Calculated properties

crystal, space group, case, method, remark, result
B2 PdAl, Pm-3m, "+1.6% biaxial strain in the (001) plane, other dimensions held", optB88-vdW, -, mean density of states in a window of roughly ±0.2 eV centred on E_F 0.329 states/eV per atom; mean magnitude of the group velocity on the Fermi surface 10.40 10⁵ m/s; ΔE vs. the undeformed cell 6.657 meV per atom; mean biaxial stress (tension positive) 4.466 GPa
Al₄Co₅, #139, same cell size and shape as Fe₄Co₅, PBEsol, -, mean density of states in a window of roughly ±0.2 eV centred on E_F 1.022 states/eV per atom; elastic stiffness c11 5.31 GPa; elastic stiffness c12 405.2 GPa; elastic stiffness c13 178.7 GPa; elastic stiffness c33 275.1 GPa; elastic stiffness c44 174.2 GPa
Sr₆AsP₂At₃, #12, under uniaxial strain of +2% in the [100] direction, HSE06, -, calculated energy gap 2.2 eV
Ga4Al2N3AsP2, R3, +1.6% biaxial strain in the (0001) plane, PBEsol, -, volume per atom 16 Å^3/atom
AgSbS, #62, -, LDA, -, calculated energy gap 0.0 eV
YSc₄N₅, #166, under uniaxial strain of -1% in the [11̄00] direction, r2SCAN, -, volume per atom 12 Å^3/atom
carbon dioxide, #166, -, OFR2, -, hole effective mass (harmonic mean over directions) 3.414 m_e
HgGaCl₄, #2, under uniaxial strain of +2.4% in the [100] direction, rev-vdW-DF2, -, volume per atom 27 Å^3/atom
YCuS₂, #62, -, HSE06, -, E_f -1.6 eV atom⁻¹
Fe₂MnPd, #225, at 20 GPa, PBEsol, doubtful, mean density of states in a window of roughly ±0.2 eV centred on E_F 1.834 states/eV per atom; electron spin polarization in an energy window around E_F -17.67 %
NbMoCr₃C₂, #8, -, r2SCAN, -, volume per atom 11 Å^3/atom
La3Rh2ZnGa2, Imm2, -, optB88-vdW, -, mean density of states in a window of roughly ±0.4 eV centred on E_F 0.766 states/eV per atom